Simulation summary

monoclinic SrP₂Se₆ [P2₁]
functional: r2SCAN
formation energy from the elements: -0.60 eV atom⁻¹

Ba2ZnMoO6 [R-3m]
functional: r2SCAN
formation energy from the elements: -2.56 eV atom⁻¹

triclinic ZrInSbO₆ [P1̄]
functional: r²SCAN+rVV10
formation energy from the elements: -2.43 eV atom⁻¹

monoclinic GaCu₃Se₃ [Cm]
functional: r2SCAN
formation energy from the elements: -0.33 eV atom⁻¹

tetragonal In₂FeSi [P4/nmm]
functional: r2SCAN
formation energy from the elements: -0.07 eV atom⁻¹

rhombohedral PbNiFeTi₂Sb [R3m]
functional: PBEsol
formation energy from the elements: -0.34 eV atom⁻¹

monoclinic ordered Ga₁.₅Al₀.₅O₃ [P2₁/c]
functional: r2SCAN
formation energy from the elements: -2.39 eV atom⁻¹

monoclinic Nb₂ScZnN₅ [Cm]
functional: r2SCAN
formation energy from the elements: -1.09 eV atom⁻¹

monoclinic Ga₄BaC₅ [P2₁/m]
functional: r²SCAN+rVV10
formation energy from the elements: -0.21 eV atom⁻¹

MgZr(BO3)2 [P312]
functional: r2SCAN
formation energy from the elements: -3.00 eV atom⁻¹

tetragonal Zn₂HgMgS₄ [I4̄]
functional: r2SCAN
formation energy from the elements: -0.95 eV atom⁻¹

rhombohedral AlMoB₂O₆ [R32]
functional: r²SCAN+U
formation energy from the elements: -2.70 eV atom⁻¹

NiAgZnBi2 [P1]
functional: r²SCAN+rVV10
formation energy from the elements: -0.05 eV atom⁻¹

orthorhombic Mn₂Cr₂TiHf [Imm2]
functional: r2SCAN
formation energy from the elements: -0.02 eV atom⁻¹

tetragonal Ga₂AgPd [P4/mmm]
functional: r2SCAN
formation energy from the elements: -0.22 eV atom⁻¹

monoclinic Ga₇Fe₂₁O₄₀ [C2]
functional: r²SCAN+U
formation energy from the elements: -1.77 eV atom⁻¹